According to HSE06+D3(BJ), As₄SeO₇ (No. 2) has a calculated bandgap of 3.5 eV.
According to revTPSS, Ga4N2PAs (P3m1) (P3m1 order with 10% unlike pairs) (remark: doubtful: it includes the strain energy of another functional's geometry) has a ΔHf of -0.1 eV per atom.
At the PBEsol0 level, C₆HF₅O (No. 9) shows a calculated bandgap of 5.0 eV.
At the MACE-MPA-0 (machine-learned potential) level, intermetallic Mn₂Pb (No. 189) shows a ΔHf of 0.5 eV per atom.
According to GGA-PBEsol, MgZnSe₂ (magnesium zinc selenide) (No. 39) (remark: doubtful: it relaxed to a cell whose proportions differ from the given one's by over 8%) has a ΔHf of -0.9 eV per atom.
According to HISS, L12 FePd₃ (remark: doubtful: the run may have ended in a false, metastable or unconverged electronic or spin state) has a DOS near EF (about ±0.2 eV) of 0.307 states/eV per atom, a DOS spin polarization near EF of -54.26 % and a highest spin moment of any atom of 3.929 Bohr magnetons. Experimentally, FePd3 (Pm-3m) has an ordered moment of 2.7 μB (Cu3Au type, for Fe).
At the GGA-PBEsol level, YWF6 (Fm-3m) shows a DOS near EF (about ±0.2 eV) of 1.599 states/eV per atom, a G_VRH of 24.48 GPa, a polycrystalline Young's modulus (Hill) of 67.61 GPa, a single-crystal elastic constant C11 of 249.2 GPa, a single-crystal elastic constant C12 of 17.00 GPa and a single-crystal elastic constant C44 of 1.12 GPa.
According to v2-sregTM, ScWB₂ (scandium tungsten boride) (No. 38) (remark: doubtful) has a mean magnitude of the group velocity on the Fermi surface of 4.810 10⁵ m/s.
According to r²SCAN, Cd₆SSe₄Te (No. 8) (at 4.5 GPa) has an a of 20.66 Å, a b-axis length of 3.954 Å, a unit-cell edge length c of 6.902 Å, a mass per unit volume of 7.182 g/cm³, a mean nearest-neighbour (NN) spacing of 2.758 Å and an average of the 6 shortest interatomic distances from the Cd site of 2.811 Å.
At the r²SCAN+D3(BJ) level, V3Se2Te4 (P3m1) (spins ferromagnetic) shows an a of 3.513 Å, a unit-cell edge length c of 20.68 Å, a mass per unit volume of 6.168 g/cm³ and a mean nearest-neighbour (NN) spacing of 2.637 Å.
At the DD-r²SCANH level, CsRbSb₂O₅ (No. 1) shows a calculated bandgap of 5.8 eV.
At the r²SCAN level, InGa5P2As4 (Pm) (-1.2% biaxial strain in the (001) plane) shows a reciprocal of the direction-averaged inverse hole effective mass of 0.169 m₀, an energy difference ΔE with respect to the unstrained lattice of 3.548 meV/atom and a mean in-plane stress σ∥ (positive = tensile) of -2.121 GPa.
At the PET-MAD-S 1.6 (machine-learned potential) level, Mg₃Hg₂S₃Te₂ (No. 119) shows a lowest ω_opt(Γ) (< 0 if imaginary) of 28.89 cm-1.
At the SevenNet-0 (machine-learned potential) level, intermetallic MnAu₅Ag₂ (No. 139) shows an atomic volume of 18 Å3/atom.
At the GFN1-xTB (tight binding) level, Si₂C₃ (No. 12) (+2% uniaxial strain along [100], other dimensions held) shows an effective mass of electrons of 1.28 m₀.
At the r²SCAN level, KHfTe₂ (potassium hafnium telluride) (No. 160) shows a ΔHf of -1.0 eV per atom.